DFT results

According to r2SCAN+rVV10, C16H26N2O7 (P1) has a formation energy per atom of -0.41 eV per atom. At the r2SCAN meta-GGA level, Co2GeAs (P21/c) shows a formation energy per atom of -0.17 eV per atom. At the r2SCAN meta-GGA level, AgAu2Ge (P4/mmm) shows a formation energy per atom of 0.08 eV per atom. According to r2SCAN meta-GGA, AlRh5Hf2 (Pbam) has a formation energy per atom of -1.01 eV per atom. At the r2SCAN meta-GGA level, Mg2In3 (R-3m) shows a formation energy per atom of -0.09 eV per atom. At the r2SCAN meta-GGA level, CuTb2B8O16 (P21/c) shows a formation energy per atom of -2.74 eV per atom. According to r2SCAN meta-GGA, Cu3YSi2 (C2/m) has a formation energy per atom of -0.47 eV per atom. According to r2SCAN meta-GGA, Zn3AuBa2Ge4 (P-4m2) has a formation energy per atom of -0.44 eV per atom. At the r2SCAN+U+rVV10 level, Fe2AgSrCl8 (C2/m) shows a formation energy per atom of -1.39 eV per atom. At the r2SCAN+rVV10 level, PuScRb2S4 (P2/m) shows a formation energy per atom of -1.97 eV per atom. According to r2SCAN meta-GGA, Y3Mg2Al (P-3m1) has a formation energy per atom of -0.24 eV per atom. At the r2SCAN meta-GGA level, TaNbMoRh (P4mm) shows a formation energy per atom of -0.32 eV per atom.